DFT results

compound; space group; system; functional; remark; result
4H-SiC; P63mc; complex of a Mg atom occupying a Si lattice site and a Mg atom occupying a Si lattice site, 4H polytype, charge 0, spin 2, on the hexagonal site of Si and the quasi-cubic site of Si, about C1 symmetry, nucleus: C with 3 Si at 1.84 to 1.86 Å and 1 Mg at 2.15 Å, 3.47 Å from the atom with the most spin, mean of 3 alike; HSE06 hybrid DFT; "a state with opposed spins is lower; the ground state is unsure"; "isotropic ¹³C hyperfine coupling a 10.6 MHz; axial ¹³C hyperfine coupling b (A∥ = a + 2b) 11.9 MHz; net spin on the atom (in its Voronoi cell) 0.503 electrons; net s spin on the atom (in its PAW sphere) 0.015 electrons; net p spin on the atom (in its PAW sphere) 0.273 electrons"
diamond (C); -; substitutional Se dopant, charge -1, spin 1/2, about Cs symmetry, nucleus: C with 3 C at 1.51 to 1.52 Å and 1 Se at 1.87 Å, 1.87 Å from the atom with the most spin, the lower in isotropic coupling's size of 2 such; DD-PBE0 on HSE06 geometries; "this charge is never the stable one; probably depends on the cell's size"; "isotropic ¹³C hyperfine coupling a 126 MHz; axial ¹³C hyperfine coupling b (A∥ = a + 2b) 6.83 MHz; net spin on the atom (in its Voronoi cell) 0.075 electrons"
orthorhombic Si2N2O; Cmc21; complex of a C atom occupying a N lattice site and a P atom occupying a Si lattice site, charge +1, spin 1/2, about C1 symmetry, nucleus: C with 1 P at 1.73 Å and 2 Si at 1.83 to 1.84 Å, part of the defect and with the most spin; HSE06 hybrid DFT; -; "isotropic ¹³C hyperfine coupling a 67.5 MHz; axial ¹³C hyperfine coupling b (A∥ = a + 2b) 68.2 MHz; net spin on the atom (in its Voronoi cell) 0.784 electrons; net s spin on the atom (in its PAW sphere) 0.023 electrons; net p spin on the atom (in its PAW sphere) 0.380 electrons"